DFT results

the gas-phase electron-impact dissociative ionization Ru(CO)5 + e⁻ → CO⁺ + Ru(CO)4 + 2e⁻ was studied in ωB97M-V//ωB97X-D3(BJ) (remark: not checked against measurements), where its thermochemical threshold energy at 0 K equals 15.50 eV.

Within r2SCAN-D4//ωB97X-D3(BJ), the dissociative attachment process e + InF2 → F + InF⁻ in the gas phase (remark: not checked against measurements) is found to have a thermochemical threshold energy at 0 K of 2.42 eV.

Within B2GP-PLYP-D3(BJ)//ωB97X-D3(BJ), the gas-phase DEA channel AlCl3(PH3) + e⁻ → AlCl2(PH3)⁻ (as loosely bound fragments) + Cl (remark: not checked against measurements) is found to have a thermochemical threshold energy at 0 K of 3.33 eV.

the gas-phase dissociative electron attachment e⁻ + Mo(NtBu)2H2 → Mo(NtBu)2H + H⁻ was studied in r2SCAN-D4//ωB97X-D3(BJ) (remark: not checked against measurements), where its thermochemical threshold energy at 0 K equals 2.36 eV.

Within B2GP-PLYP-D3(BJ)//ωB97X-D3(BJ), the gas-phase dissociative electron attachment e⁻ + ZnEt(iBu) → ZnEt + iBu⁻ (remark: not checked against measurements) is found to have a thermochemical threshold energy at 0 K of 2.89 eV.

Within CCSD(T)//ωB97X-D3(BJ), the gas-phase dissociative ionization e⁻ + CH3CHF → CH3CF + H⁺ + 2 e⁻ (parent molecule: 1-fluoroethyl radical) (remark: not checked against measurements) is found to have a thermochemical threshold energy at 0 K of 17.31 eV.

Within PBE0-D3(BJ)//ωB97X-D3(BJ), the gas-phase dissociative electron attachment e⁻ + Mo(iPr)F5 → MoF5 + iPr⁻ (remark: not checked against measurements) is found to have a thermochemical threshold energy at 0 K of 1.40 eV.

the gas-phase EI fragmentation CuCl(NH2) + e⁻ → [Cu(NH2)]⁺ + Cl + 2e⁻ was studied in PBE0-D3(BJ)//ωB97X-D3(BJ) (remark: not checked against measurements; the double hybrid and the other functionals disagree), where its thermochemical threshold energy at 0 K equals 11.50 eV.

the gas-phase ion-pair formation e⁻ + InCl3(PMe3) → InCl2(PMe3)⁺ + Cl⁻ + e⁻ was studied in r2SCAN-D4//ωB97X-D3(BJ) (remark: not checked against measurements), where its thermochemical threshold energy at 0 K equals 6.79 eV.

the gas-phase dissociative electron attachment e⁻ + TeH(CF3) → TeH + CF3⁻ was studied in ωB97M-V//ωB97X-D3(BJ) (remark: not checked against measurements), where its thermochemical threshold energy at 0 K equals 0.35 eV.

the gas-phase dissociative electron attachment e⁻ + SiCl2(NCMe) → SiCl2⁻ + MeCN (NCMe: acetonitrile) was studied in ωB97M-V//ωB97X-D3(BJ) (remark: not checked against measurements), where its thermochemical threshold energy at 0 K equals -0.67 eV.

Within CCSD(T)//ωB97X-D3(BJ), the gas-phase EI fragmentation RhOCl2 + e⁻ → [RhCl2]⁺ + O + 2e⁻ (remark: not checked against measurements; some of this molecule's thresholds have a large triples correction; a ground state's spin is unsure) is found to have a thermochemical threshold energy at 0 K of 13.79 eV.

Within CCSD(T)//ωB97X-D3(BJ), the gas-phase dissociative electron attachment e⁻ + SiH2(NSi2H6) → SiH2⁻ + NSi2H6 (remark: not checked against measurements) is found to have a thermochemical threshold energy at 0 K of 2.68 eV.

Within B2GP-PLYP-D3(BJ)//ωB97X-D3(BJ), the gas-phase ion-pair formation e⁻ + Ru(CO)3(tBu-dad) → Ru(CO)2(tBu-dad)⁻ + CO⁺ + e⁻ (tBu-dad: 1,4-di-tert-butyl-1,4-diazabutadiene) (remark: not checked against measurements; spin-contaminated) is found to have a thermochemical threshold energy at 0 K of 13.39 eV.

Within CCSD(T)//ωB97X-D3(BJ), the gas-phase dissociative electron attachment e⁻ + CH2OH → CH2 + OH⁻ (parent molecule: hydroxymethyl radical) (remark: not checked against measurements) is found to have a thermochemical threshold energy at 0 K of 2.71 eV.

the gas-phase dissociative electron attachment e⁻ + EtCHO → CH3CH2CO + H⁻ (parent molecule: propanal) was studied in PBE0-D3(BJ)//ωB97X-D3(BJ) (remark: not checked against measurements), where its thermochemical threshold energy at 0 K equals 3.08 eV.